rev-vdW-DF2 predicts that ordered Cu2Mo0.5W0.5Se4 [No. 119] has a mixing energy relative to Cu2MoSe4 and Cu2WSe4 in the P-42m structure of 0.072 meV per atom.